First-principles data

Task: estimate the r2SCAN meta-GGA result for NiAs-type chromium monotelluride (P6₃/mmc).
Answer: fractional change in magnetic moment per fractional change in volume 0.27 and bulk modulus B 65.3 GPa
In the lab, it shows a bulk modulus of 45.2 GPa.

Task: estimate the r2SCAN meta-GGA result for the 99Ru Mössbauer effect in MoCrRuPt (Pmmm).
Answer: Ru isomer shift relative to Ru metal -0.05 mm/s, eQV_zz(Ru) -0.23 mm/s, EFG tensor eigenvalue Vzz for Ru -2.94 ×10²¹ V/m² and electric field gradient asymmetry η at the ruthenium nucleus 0.89

Task: estimate the r2SCAN meta-GGA result for La₂MnN₃ (P1).
Answer: average atomic basin volume of lanthanum from Bader analysis 19.2 Å^3, average atomic basin volume of manganese from Bader analysis 9.8 Å^3 and average atomic basin volume of nitrogen from Bader analysis 14.5 Å^3

Q: What does r2SCAN + spin-orbit coupling give for Li₂AgYBr₆ (C2)?
A: The VB spin splitting is 0.00 meV and the CB spin splitting is 0.00 meV.

Q: What does r2SCAN meta-GGA give for Mg₆Ni₂Ga (Immm)?
A: The energy width ΔE of the hyperbolic window is 0.00 eV and the mean interband ε″ (800–2500 nm) is 49.

Task: estimate the r2SCAN meta-GGA result for Be₂Sn₂AsP₃ (C2).
Answer: compression modulus 76 GPa

Task: estimate the r2SCAN meta-GGA result for Li₃Sc₃ZrSe₈ (R-3m).
Answer: distance to the convex hull 4 meV per atom, E_coh per atom 4.62 eV per atom and ρ 4.41 g/cm³

Task: estimate the r2SCAN meta-GGA result for Rb₄K₂In₂O₅ (C2/m).
Answer: band gap Eg neglecting spin-orbit coupling (r2SCAN) 2.01 eV